crystal, symmetry, method, mean distance from N to its 4 nearest neighbours [Å]
Ga5N2Sb3, "Cm, no. 8", r²SCAN, 2.104
InGa4P2N2Sb, Imm2, r²SCAN, 2.081